DFT results

[MS1] Ir3Si [No. 140]: volume = 13.4 Å³/atom
[GGA-PBEsol] TaW2Re4 [I4mm]: volume = 15.4 Å³/atom